Crystal  Case  Functional  Remark  net Ru GPC at 100 °C [atoms/nm²]
thermal ALD of Ru on Ru(10-11) from Ru(chd)(CO)3, then HCOOH  doses: 10 Pa for 2 s then 100 Pa for 10 s, with 5 s purges, chd: 1,3-cyclohexadiene  a mean-field microkinetic model on rev-vdW-DF2 (worse than guessing on published processes)  this model missed its lab check; the precursor already loosens a ligand as it lands; the model has no sink for the precursor's carbon, so any that stays limits growth; by-products leave only because the model's crowding weakens their binding; unlimited, CVD-like growth from an endless supply of gas  2.2